Relaxed structures from a DFT study of interstitial Li at the As core of the 30° Shockley partial in GaAs (F-43m)

They can include metastable forms and reference structures, such as a clean host or a free molecule. Learned potentials proposed many of the starting structures, and made any amorphous part.

The defect in the dipole's cell (As288Ga288Li, charge -1), relaxed in r2SCAN:
577
Lattice="21.4436 -19.6645 0.9696 20.3312 19.6645 -0.8532 0 0 16.0337" pbc="T T T"
As 12.5 9.413 -0.359
Ga 28.731 10.252 -0.289
As 17.197 6.131 -0.184
As 24.157 6.128 -0.151
Ga 19.518 6.942 -0.15
Ga 26.463 6.949 -0.205
As 19.494 9.396 -0.162
As 26.435 9.401 -0.209
Ga 14.835 10.219 -0.232
Ga 21.812 10.213 -0.156
As 14.858 12.679 -0.204
Ga 24.13 13.49 -0.15
As 21.917 2.853 -0.072
Ga 17.258 3.677 -0.118
Ga 24.221 3.675 -0.098
As 21.817 12.667 -0.12
Ga 17.19 13.489 -0.129
As 24.163 15.943 -0.073
Ga 15.103 0.404 0.043
Ga 22.029 0.401 0.045
Li 9.858 0.79 -0.009
As 17.251 15.943 -0.042
Ga 19.583 16.775 -0.013
As 12.817 -0.419 0.131
Ga 26.861 -2.858 0.237
Ga 12.935 -2.875 0.268
As 29.296 -6.939 0.403
Ga 10.704 -6.173 0.438
As 10.671 -3.743 0.429
As 31.643 -3.586 0.395
Ga 31.624 -6.068 0.496
As 8.395 -6.978 0.594
Ga 6.138 -2.879 0.727
Ga 33.999 -2.807 0.863
As 6.264 -0.418 0.912
Ga 3.995 0.412 0.953
As 41.206 -0.426 1.115
Ga 38.924 0.412 1.17
As 4.236 2.871 1.21
As 34.159 -0.365 1.282
Ga 6.6 3.662 1.293
As 6.645 6.129 1.379
Ga 34.49 3.748 1.507
As 34.53 6.19 1.535
Ga 8.983 6.929 1.57
Ga 11.331 10.254 1.62
As 11.411 2.788 1.697
As 32.19 2.997 1.674
As 13.688 6.121 1.726
Ga 29.912 7.008 1.67
As 29.893 9.448 1.69
Ga 13.733 3.658 1.794
Ga 27.682 3.684 1.849
As 27.626 6.141 1.79
Ga 16.017 6.941 1.806
As 16.003 9.4 1.786
As 22.966 9.391 1.844
Ga 18.329 10.213 1.839
Ga 25.276 10.209 1.805
As 25.268 12.658 1.839
As 18.432 2.856 1.908
As 25.385 2.858 1.909
Ga 20.745 3.67 1.919
As 20.682 6.123 1.862
Ga 22.995 6.939 1.853
As 18.345 12.67 1.876
Ga 20.667 13.49 1.894
As 9.475 -0.573 2.035
As 23.223 -0.42 2.046
As 30.042 -0.409 1.953
Ga 25.522 0.405 2.008
As 20.718 15.946 1.98
Ga 23.04 16.78 1.959
As 16.249 -0.414 2.083
Ga 18.553 0.404 2.052
As 18.73 -16.789 2.212
Ga 21.045 -15.96 2.182
As 21.046 -3.686 2.187
Ga 16.389 -2.865 2.204
Ga 23.357 -2.872 2.191
Ga 11.673 0.338 2.212
As 21.11 -13.504 2.255
Ga 16.501 -12.668 2.312
Ga 23.431 -12.686 2.269
As 16.505 -10.218 2.331
As 23.453 -10.229 2.293
Ga 18.814 -9.405 2.29
Ga 25.779 -9.419 2.338
As 18.792 -6.953 2.269
As 25.771 -6.961 2.308
Ga 14.146 -6.138 2.337
Ga 21.103 -6.139 2.256
As 14.093 -3.686 2.28
As 28.053 -3.68 2.284
Ga 30.373 -2.821 2.321
Ga 11.869 -9.401 2.446
Ga 28.095 -6.137 2.379
Ga 32.167 0.657 2.376
As 30.452 -10.258 2.487
As 11.842 -6.952 2.454
As 32.794 -6.934 2.537
Ga 9.533 -2.922 2.462
Ga 7.239 -6.185 2.624
As 7.25 -3.751 2.693
Ga 35.136 -6.149 2.759
As 35.19 -3.691 2.845
Ga 37.546 -2.891 2.941
As 2.86 -0.418 2.964
Ga 0.569 0.416 3.031
Ga 7.515 0.407 2.971
As 37.782 -0.437 3.154
Ga 35.502 0.365 3.248
As 7.772 2.846 3.319
As 35.617 2.854 3.46
Ga 10.147 3.584 3.617
As 10.165 6.072 3.603
Ga 33.378 7.003 3.551
Ga 31.085 3.852 3.688
As 31.052 6.267 3.677
Ga 12.492 6.93 3.703
As 12.497 9.406 3.652
Ga 28.741 10.231 3.72
As 14.929 2.847 3.844
As 28.843 2.864 3.84
As 17.193 6.125 3.826
Ga 26.468 6.952 3.8
As 19.492 9.393 3.845
As 26.436 9.402 3.799
Ga 14.829 10.22 3.778
As 14.849 12.683 3.807
As 21.919 2.853 3.932
Ga 17.251 3.671 3.892
Ga 24.221 3.672 3.908
As 24.162 6.126 3.854
Ga 19.514 6.939 3.859
Ga 21.81 10.211 3.852
As 21.818 12.666 3.888
Ga 17.183 13.489 3.883
Ga 24.132 13.488 3.862
As 24.172 15.944 3.942
As 19.759 -0.417 4.049
Ga 22.056 0.401 4.035
Ga 28.915 0.383 3.977
As 17.237 15.945 3.977
Ga 19.568 16.776 3.997
As 26.631 -0.422 4.054
Ga 15.096 0.401 4.097
As 22.191 -16.785 4.178
Ga 17.579 -15.965 4.233
Ga 24.525 -15.96 4.189
As 17.573 -3.689 4.202
As 24.535 -3.695 4.218
Ga 19.874 -2.869 4.178
As 12.802 -0.445 4.243
As 17.643 -13.507 4.297
As 24.59 -13.503 4.274
Ga 19.954 -12.686 4.266
Ga 26.924 -12.693 4.341
As 19.97 -10.229 4.29
Ga 15.348 -9.406 4.342
Ga 22.286 -9.413 4.292
As 15.324 -6.958 4.323
As 22.27 -6.959 4.269
Ga 17.628 -6.14 4.271
Ga 24.59 -6.148 4.296
Ga 12.94 -2.896 4.302
Ga 26.851 -2.866 4.252
As 13.045 -10.224 4.418
As 26.954 -10.229 4.357
As 29.299 -6.934 4.411
As 31.658 -3.584 4.4
Ga 29.287 -9.408 4.464
Ga 10.685 -6.144 4.485
Ga 31.629 -6.066 4.502
As 10.643 -3.685 4.503
As 8.392 -6.991 4.607
Ga 6.159 -2.904 4.742
Ga 34.037 -2.845 4.855
As 6.322 -0.44 4.926
Ga 32.25 0.653 4.858
Ga 4.036 0.418 4.981
As 41.162 -0.423 5.128
Ga 38.872 0.413 5.202
As 4.239 2.877 5.223
As 34.37 -0.431 5.276
Ga 6.588 3.69 5.304
As 6.643 6.148 5.391
Ga 34.51 3.754 5.48
As 34.537 6.194 5.532
As 32.227 2.978 5.637
Ga 8.987 6.929 5.567
Ga 11.329 10.256 5.627
As 11.381 2.777 5.713
As 13.678 6.108 5.735
Ga 29.906 7.008 5.71
As 29.894 9.442 5.714
Ga 13.718 3.64 5.812
Ga 27.673 3.685 5.827
As 27.62 6.14 5.798
Ga 16.009 6.933 5.814
As 15.999 9.393 5.792
Ga 18.326 10.207 5.846
Ga 25.275 10.202 5.816
As 30.241 -0.35 5.948
As 18.444 2.856 5.912
As 25.378 2.856 5.918
Ga 20.753 3.671 5.925
As 20.686 6.124 5.868
Ga 22.998 6.937 5.858
As 22.965 9.389 5.852
As 25.263 12.65 5.853
As 18.343 12.663 5.881
Ga 20.663 13.486 5.901
Ga 18.615 0.406 6.044
Ga 25.486 0.402 6.042
As 20.712 15.941 5.982
Ga 23.029 16.778 5.964
As 16.335 -0.426 6.066
As 23.199 -0.425 6.065
As 18.718 -16.787 6.224
Ga 21.037 -15.959 6.192
As 21.044 -3.689 6.195
Ga 16.42 -2.88 6.205
Ga 23.354 -2.875 6.2
As 21.106 -13.502 6.264
Ga 16.507 -12.667 6.314
Ga 23.427 -12.682 6.278
As 16.508 -10.219 6.337
As 23.454 -10.225 6.301
Ga 18.815 -9.406 6.298
Ga 25.781 -9.412 6.35
As 18.792 -6.955 6.277
As 25.778 -6.952 6.317
Ga 14.17 -6.169 6.34
Ga 21.102 -6.141 6.265
As 14.133 -3.721 6.278
As 28.075 -3.659 6.289
Ga 30.4 -2.783 6.319
Ga 11.618 0.369 6.268
Ga 11.884 -9.45 6.437
As 11.876 -7.016 6.428
Ga 28.105 -6.122 6.386
As 30.452 -10.258 6.495
As 32.79 -6.932 6.547
Ga 7.236 -6.209 6.638
Ga 9.534 -3.011 6.616
As 7.231 -3.772 6.727
Ga 35.13 -6.147 6.777
As 35.173 -3.688 6.879
As 2.837 -0.419 6.95
Ga 37.523 -2.877 6.958
Ga 0.559 0.42 7.013
Ga 7.34 0.418 7.007
As 37.697 -0.417 7.197
As 9.519 -0.625 7.276
Ga 35.405 0.447 7.331
As 7.756 2.844 7.319
As 35.597 2.905 7.479
Ga 10.149 3.593 7.637
As 10.157 6.077 7.61
Ga 33.379 6.98 7.561
Ga 31.085 3.729 7.675
As 31.072 6.179 7.677
Ga 12.489 6.929 7.709
As 12.495 9.404 7.658
Ga 28.73 10.227 7.731
As 14.953 2.848 7.847
As 28.813 2.884 7.84
As 17.199 6.131 7.833
Ga 26.462 6.94 7.812
As 26.432 9.39 7.809
Ga 14.829 10.214 7.784
As 14.853 12.674 7.812
Ga 28.998 0.44 7.913
As 21.921 2.852 7.942
Ga 17.265 3.678 7.895
Ga 24.223 3.673 7.918
As 24.157 6.124 7.865
Ga 19.519 6.941 7.866
As 19.492 9.395 7.854
Ga 21.809 10.209 7.861
As 21.809 12.663 7.898
Ga 17.185 13.486 7.886
Ga 24.121 13.481 7.872
As 26.698 -0.41 8.033
As 17.242 15.941 7.973
As 24.142 15.933 7.951
Ga 19.57 16.775 8.001
As 12.974 -0.466 8.143
As 19.759 -0.419 8.072
Ga 15.219 0.407 8.059
Ga 22.049 0.399 8.058
As 22.187 -16.784 8.185
Ga 17.578 -15.957 8.248
Ga 24.518 -15.956 8.2
As 17.58 -3.695 8.217
As 24.542 -3.687 8.226
Ga 19.879 -2.871 8.189
As 17.639 -13.5 8.309
As 24.587 -13.5 8.281
Ga 19.951 -12.682 8.277
As 19.97 -10.226 8.3
Ga 22.287 -9.41 8.302
As 15.33 -6.974 8.338
As 22.273 -6.955 8.278
Ga 17.631 -6.147 8.282
Ga 24.594 -6.143 8.305
Ga 12.992 -2.93 8.292
Ga 26.86 -2.858 8.253
Ga 26.922 -12.695 8.358
As 13.042 -10.242 8.432
As 26.952 -10.231 8.37
Ga 15.347 -9.422 8.354
As 29.295 -6.936 8.421
As 31.642 -3.584 8.412
Ga 29.285 -9.41 8.472
Ga 10.739 -6.31 8.473
Ga 31.623 -6.066 8.513
As 10.761 -3.903 8.483
As 8.399 -7.006 8.617
Ga 6.111 -2.899 8.755
Ga 33.999 -2.805 8.879
As 6.147 -0.431 8.941
Ga 3.905 0.435 9.004
As 41.183 -0.425 9.119
Ga 38.906 0.414 9.178
As 4.221 2.88 9.237
As 34.161 -0.363 9.297
Ga 6.59 3.666 9.322
As 6.641 6.13 9.405
Ga 34.49 3.748 9.525
As 34.528 6.189 9.555
Ga 8.984 6.926 9.578
Ga 11.328 10.254 9.634
As 11.434 2.801 9.702
As 32.19 2.996 9.692
As 13.693 6.126 9.738
Ga 29.911 6.996 9.688
As 29.897 9.433 9.71
As 9.59 -0.641 9.827
Ga 13.75 3.667 9.812
As 27.624 6.134 9.808
Ga 16.02 6.944 9.822
As 16.003 9.401 9.802
Ga 25.278 10.207 9.822
As 18.445 2.857 9.922
As 25.384 2.856 9.927
Ga 20.753 3.673 9.934
Ga 27.681 3.679 9.867
As 20.687 6.126 9.877
Ga 22.998 6.94 9.869
As 22.967 9.392 9.86
Ga 18.328 10.213 9.856
As 18.338 12.668 9.893
As 25.271 12.656 9.856
Ga 20.659 13.486 9.912
As 30.041 -0.408 9.972
Ga 25.522 0.403 10.028
As 20.699 15.94 9.996
Ga 23.013 16.773 9.978
As 16.333 -0.423 10.092
As 23.224 -0.42 10.069
Ga 11.779 0.382 10.078
Ga 18.613 0.408 10.068
As 18.723 -16.787 10.23
Ga 21.037 -15.956 10.201
As 21.048 -3.687 10.208
Ga 16.428 -2.877 10.218
Ga 23.359 -2.872 10.21
As 21.105 -13.501 10.273
Ga 16.501 -12.67 10.331
Ga 23.426 -12.683 10.287
As 23.45 -10.227 10.311
Ga 18.814 -9.407 10.309
As 18.794 -6.955 10.29
As 25.769 -6.96 10.329
Ga 21.104 -6.14 10.275
As 14.145 -3.725 10.295
As 28.051 -3.679 10.302
Ga 30.372 -2.82 10.338
As 16.506 -10.221 10.353
Ga 25.777 -9.419 10.362
Ga 14.174 -6.175 10.351
Ga 28.093 -6.135 10.397
Ga 9.586 -3.035 10.439
Ga 32.168 0.656 10.395
As 30.45 -10.26 10.503
Ga 11.891 -9.468 10.465
As 11.889 -7.04 10.475
As 32.793 -6.934 10.553
Ga 7.246 -6.191 10.64
As 7.261 -3.75 10.705
Ga 35.134 -6.149 10.775
As 35.187 -3.692 10.862
Ga 7.501 0.366 10.869
Ga 37.542 -2.89 10.958
As 2.773 -0.425 10.981
Ga 0.507 0.421 11.046
As 37.78 -0.437 11.171
Ga 35.501 0.366 11.267
As 7.815 2.799 11.309
As 35.614 2.855 11.48
Ga 10.187 3.579 11.638
As 10.17 6.069 11.609
Ga 33.382 6.995 11.581
Ga 31.085 3.851 11.708
As 31.053 6.265 11.698
Ga 12.496 6.933 11.714
As 12.497 9.408 11.665
Ga 28.74 10.23 11.735
As 17.2 6.13 11.841
Ga 26.468 6.951 11.818
As 26.437 9.401 11.815
Ga 14.83 10.222 11.794
As 14.848 12.684 11.824
As 14.948 2.854 11.855
As 28.843 2.863 11.86
Ga 17.264 3.677 11.905
Ga 24.221 3.672 11.926
As 24.162 6.126 11.872
Ga 19.52 6.942 11.874
As 19.494 9.395 11.862
Ga 21.811 10.211 11.869
As 21.816 12.665 11.903
Ga 17.181 13.489 11.901
Ga 24.128 13.485 11.875
As 24.163 15.937 11.947
Ga 28.914 0.382 11.998
As 21.92 2.854 11.951
As 17.232 15.944 11.994
Ga 19.561 16.776 12.018
As 12.886 -0.46 12.107
As 19.763 -0.415 12.087
As 26.63 -0.421 12.076
Ga 15.154 0.408 12.062
Ga 22.058 0.402 12.063
As 22.179 -16.784 12.198
Ga 24.514 -15.955 12.216
As 17.58 -3.688 12.233
As 24.533 -3.693 12.239
Ga 19.88 -2.868 12.201
Ga 17.576 -15.964 12.253
As 17.64 -13.505 12.319
As 24.584 -13.5 12.294
Ga 19.951 -12.684 12.287
As 19.967 -10.228 12.312
Ga 22.284 -9.412 12.312
As 22.268 -6.957 12.29
Ga 17.632 -6.14 12.295
Ga 24.588 -6.146 12.316
Ga 12.962 -2.92 12.281
Ga 26.85 -2.866 12.272
Ga 26.924 -12.706 12.37
As 26.954 -10.238 12.379
Ga 15.35 -9.408 12.368
As 15.33 -6.961 12.357
As 29.298 -6.935 12.427
As 31.658 -3.584 12.417
As 13.05 -10.235 12.459
Ga 29.285 -9.41 12.48
Ga 10.715 -6.204 12.464
Ga 31.629 -6.067 12.519
As 10.692 -3.77 12.469
As 8.401 -6.993 12.62
Ga 6.143 -2.899 12.749
As 6.236 -0.433 12.847
Ga 34.037 -2.845 12.873
Ga 32.253 0.652 12.878
Ga 3.97 0.418 12.961
As 41.146 -0.424 13.159
Ga 38.861 0.412 13.228
As 4.241 2.867 13.236
As 34.373 -0.432 13.296
Ga 6.62 3.622 13.312
As 6.652 6.101 13.406
Ga 34.51 3.754 13.504
As 34.537 6.194 13.563
Ga 8.984 6.925 13.567
Ga 11.33 10.254 13.642
As 9.439 -0.558 13.749
As 11.432 2.794 13.715
As 32.228 2.976 13.656
As 13.693 6.127 13.745
Ga 29.906 7.014 13.728
As 29.893 9.45 13.733
Ga 13.745 3.667 13.825
Ga 27.672 3.688 13.846
As 27.621 6.143 13.817
Ga 16.021 6.945 13.829
As 16.005 9.402 13.808
Ga 25.279 10.213 13.831
As 18.441 2.859 13.933
As 25.378 2.858 13.937
Ga 20.751 3.672 13.944
As 20.687 6.126 13.886
Ga 22.999 6.941 13.876
As 22.969 9.394 13.868
Ga 18.331 10.212 13.863
As 18.346 12.667 13.898
As 25.274 12.663 13.863
Ga 20.667 13.488 13.917
As 30.242 -0.351 13.967
As 20.717 15.942 13.997
Ga 23.036 16.776 13.977
As 16.29 -0.416 14.095
As 23.196 -0.423 14.093
Ga 11.676 0.327 14.051
Ga 18.583 0.408 14.071
Ga 25.484 0.404 14.064
As 18.714 -16.788 14.243
Ga 21.032 -15.958 14.213
As 21.041 -3.687 14.221
Ga 16.404 -2.869 14.224
Ga 23.352 -2.873 14.222
As 21.104 -13.502 14.284
Ga 16.506 -12.664 14.338
Ga 23.425 -12.681 14.298
As 23.453 -10.224 14.319
Ga 18.814 -9.403 14.32
As 18.79 -6.952 14.303
As 25.778 -6.952 14.334
Ga 21.1 -6.139 14.287
As 14.113 -3.694 14.304
As 28.076 -3.66 14.307
Ga 30.401 -2.784 14.337
As 16.506 -10.216 14.364
Ga 25.781 -9.413 14.367
Ga 14.158 -6.146 14.361
Ga 28.106 -6.123 14.403
As 30.451 -10.262 14.508
Ga 11.88 -9.428 14.469
As 11.865 -6.99 14.464
Ga 9.541 -2.863 14.478
As 32.79 -6.934 14.564
Ga 7.245 -6.172 14.645
As 7.26 -3.734 14.722
Ga 35.13 -6.148 14.795
As 35.174 -3.689 14.898
Ga 7.435 0.309 14.898
Ga 37.525 -2.879 14.979
As 2.844 -0.424 14.966
Ga 0.567 0.417 15.035
As 37.7 -0.419 15.226
Ga 35.407 0.444 15.355
As 7.805 2.791 15.351
As 35.599 2.901 15.499
Ga 10.184 3.658 15.624
As 10.168 6.114 15.622
Ga 33.374 6.998 15.586
Ga 31.086 3.733 15.693
As 31.072 6.185 15.695
Ga 12.509 6.941 15.725
Ga 28.999 0.442 15.929
As 14.943 2.854 15.864
As 28.815 2.887 15.857
As 26.701 -0.409 16.05
As 19.73 -0.416 16.098
As 22.193 -16.786 16.198
Ga 24.527 -15.96 16.215
As 17.56 -3.683 16.241
As 24.543 -3.686 16.243
Ga 19.864 -2.868 16.21
Ga 17.579 -15.959 16.267
As 17.641 -13.502 16.328
As 24.591 -13.503 16.296
Ga 19.952 -12.683 16.296
As 19.972 -10.227 16.319
Ga 22.288 -9.41 16.32
As 22.275 -6.955 16.296
Ga 17.619 -6.136 16.304
Ga 24.595 -6.142 16.321
Ga 26.93 -12.706 16.365
As 26.956 -10.239 16.38
Ga 15.339 -9.404 16.375
As 15.313 -6.953 16.364
As 13.033 -10.219 16.464
Ga 29.286 -9.414 16.487
